Crystal, Case, Functional, Remark, Lower bound on the transition state's imaginary frequency [cm-1]
α-cristobalite SiO2(101) with 4.9 single silanols per nm², "etch step (*CH2)SiF2(CH3) + HF(g) + H2O(g) → *CH3 + H2O(g) + SiF3(CH3)(g) (HF breaking the last Si-C back bond, with H2O as the proton's relay), 1.63 nm² cell", r2SCAN+rVV10, -, 705
Si(111) whose top-layer Si atoms each carry one H, "etch step (*Si)GeH2Cl + HF(g) + H2O(g) → *SiH + GeH2ClF(g) + H2O(g) (HF breaking the last Ge-Si back bond, with H2O as the proton's relay), in-plane supercell area: 1.15 nm2", r2SCAN+rVV10, -, 223
"F/NH-terminated β-Si3N4(0001) (6.0 F/nm², 6.0 NH/nm²)", "etch step (*N)2(*NH)SiF + CHF3(g) → (*N)2SiF2···*NH(CHF2) (CHF3 adding across the Si-N back bond (to *NH)), lateral cell size: 1.50 nm²", r2SCAN+rVV10, so low a frequency is only rough, 135
"Ge(100)-(2×1), with one SH and one H on each dimer, and every SH on the same side of the row", "etch step (*Ge)2(*GeH)Ge(SH) + HF(g) + HF(g) → (*Ge)2(*GeH)GeF + HF(g) + H2S(g) (HF replacing SH, with a second HF as the proton's relay), at a site where one Ge atom starts bonded to S at 2.26, Ge at 2.45, Ge at 2.46, Ge at 2.50 Å, 1.28 nm² cell", r2SCAN+rVV10, -, 29
otherwise passivated Si(110):H surface, "reaction SiCl3* + H* → SiCl2* + HCl(g) (elimination from an adsorbed fragment; the group's Cl leaves with the other site's H, and its Si atom bonds to that site) at two bonded surface atoms (Ge-SiCl3 and Ge-H), computational cell spanning 1.25 nm^2", r2SCAN+rVV10, the saddle may be that of another motion; so low a frequency is only rough, 25